Calculated properties

Sr2TiCrO6 (space group P4/mmm, No. 123) | PBE+U | magnetic moment 0.20 μB per atom